Computed values

When an O monovacancy close to the am-Al<sub>2</sub>O<sub>3</sub>/beta-Ga<sub>2</sub>O<sub>3</sub>(-201) heterointerface (3.3 Å from interface 1 on the β-Ga<sub>2</sub>O<sub>3</sub> side, 3-fold Ga-coordinated site) is calculated with HISS (remark: one site in one model; a metastable level in HSE06; the same calculation in HSE06 missed its lab check), the defect transition energy (+2/+1) measured upward from the top of the β-Ga<sub>2</sub>O<sub>3</sub> valence band is 3.91 eV and the defect transition energy (+1/0) measured upward from the top of the β-Ga<sub>2</sub>O<sub>3</sub> valence band is 3.60 eV. We ran HISS on the oxygen vacancy with added NH near the interface of amorphous SiO<sub>2</sub> on β-Ga<sub>2</sub>O<sub>3</sub>(-201) (1.0 Å from interface 1 on the β-Ga<sub>2</sub>O<sub>3</sub> side) (remark: one site in one model; the passivant doesn't stay bonded at the defect; includes a wider rearrangement of the stack; an unsure charge correction; the same calculation in HSE06 missed its lab check) and found that its defect transition energy (+6/0) measured upward from the top of the β-Ga<sub>2</sub>O<sub>3</sub> valence band is 2.18 eV.